First-principles data

[PBEsol ΔSCF on r2SCAN+rVV10 geometries] surface-hydroxylated (0001) α-Al₂O₃ (areal density of bridging OH = 15.3 nm⁻²), C atom (bonded to 2 H and 2 C; one of 2 alike) of intact adsorbed Mg(EtCp)2, surface coverage 0.73 nm⁻² (remark: not checked against measurements; partly dissociated, with a bond stretched by over 18%): core-level C 1s binding-energy shift (relative to C bonded to 2 H and 2 C in gaseous Mg(EtCp)2) = -2.35 eV
[PBEsol ΔSCF on r2SCAN+rVV10 geometries] clean m-HfO₂(001), C atom (in C3H9Si; bonded to 3 H and Si; C-Si 1.86 Å; one of 2 alike) of reacted SiHMe3 (split into C3H9Si (on Hf and O) and H (on Hf)), surface coverage 0.95 nm⁻² (remark: not checked against measurements; the surface is metastable, as it has a lower form; other products may be lower): core-level C 1s binding-energy shift (relative to C bonded to 3 H and Si in gaseous SiHMe3) = -0.32 eV
[PBEsol ΔSCF on r2SCAN+rVV10 geometries] SiO₂(101) (α-cristobalite, single SiOH: 4.9 nm⁻²), C atom (in a molecule with no bond to the surface; bonded to 2 H, N and C; one of 4 alike) of intact adsorbed Zr(NEtMe)4, surface coverage 0.61 nm⁻² (remark: not checked against measurements; at best metastable, as a reacted form is lower): C 1s core-electron binding-energy shift referenced to the C with 2 H, N and C neighbours in gas-phase TEMAZr = 0.14 eV
[r2SCAN ΔSCF on r2SCAN+rVV10 geometries] bare (111)-oriented iridium surface, C atom (in C11H10Co2O5; bonded to H, C and 2 Co) of the adsorbed product of the step CCTBA → CO* + C11H10Co2O5* (CCTBA dissociates at its Co-C bond), surface coverage 0.98 nm⁻² (remark: not checked against measurements; the product may have lower forms; a charge-transfer final state, so the main line may lie higher): core-level C 1s binding-energy shift (relative to C bonded to H, C and 2 Co in gaseous CCTBA, after adding the adsorbate-free surface's work function) = -1.27 eV, final-state (screening) part of the C 1s shift (relative to C bonded to H, C and 2 Co in gaseous CCTBA, after adding the adsorbate-free surface's work function) = -1.96 eV
[r2SCAN ΔSCF on r2SCAN+rVV10 geometries] hydroxylated monoclinic ZrO2(-111), with 4.5 bridging OH per nm², C atom (bonded to 2 O and C, and to O of the surface) of intact adsorbed CF3COOH, coverage 0.75 per nm² (remark: not checked against measurements; at best metastable, as a reacted form is lower; a bond of the surface opens): C 1s core-level shift with respect to C bound to 2 O and another C in gaseous CF₃COOH = -2.25 eV, initial-state contribution to the C 1s core-level shift relative to C bonded to 2 O and C in gas-phase CF₃COOH = -0.10 eV, relaxation contribution to the C 1s chemical shift, referenced to carbon bonded to 2 O and one C in the free CF₃COOH molecule = -2.15 eV
[r2SCAN ΔSCF on HSE06 geometries] SiO₂/4H-SiC stack with (0001) and (000-1) interfaces (model 4), C atom (bonded to 1 C at 1.52 Å and 3 Si at 1.96 to 2.01 Å; 1.6 Å from the defect's centre; 1.3 Å into the 4H-SiC from the interface at the Si face (0001) of 4H-SiC) at a regular C-C bond with added F (charge +1; 0.2 Å into the 4H-SiC from the interface at the Si face (0001) of 4H-SiC) in a stack (remark: atoms' shifts narrowly missed their lab check; one small model of the interface; the passivant doesn't stay bonded at the defect; a bond of the stack has broken; the named bond stays whole, and another breaks): C 1s binding energy shift with respect to the average in the interior of defect-free 4H-SiC = 1.71 eV